Formula & System & Method & Total energy per atom referenced to zero strain [meV per atom] & Half-trace of the in-plane stress tensor (compression negative) [GPa] \\
\hline
cubic Rb$_2$AgSbCl$_6$ & ε$_{biax}$ = +1.2% in the (111) plane & PET-MAD-S 1.6 (machine-learned potential) & 0.874 & 0.386 \\